Compound  System  Method  Remark  Effective correlation energy U (charge +1) [eV]
substitutional Si on the C site near the interface of SiO<sub>2</sub> on the polar faces of 4H-SiC, model 3  5.8 Å from interface 2 toward the 4H-SiC bulk, C face (000-1) of 4H-SiC in contact with SiO<sub>2</sub>, Si-coordinated site, CN = 4  HSE06 hybrid DFT  one site in one model; this method missed its lab check  0.57